Calculated properties

We ran r²SCAN on CdHg2ZnS4 in Cm (-0.5% uniaxial strain along [100]) and found that its V/N is 24.0 A^3/atom.